Al7 Ga1 N8 (Cm, #8), Br(N) defect, chemically ordered alloy, 4b position with a first shell of 3 Al and 1 Ga at a mean radius of 1.90 Å; DD-RSH-CAM; distance between Br and its nearest neighbor Al in the -1 charge state 2.34 Å; Br off-site displacement, q = -1 0.14 Å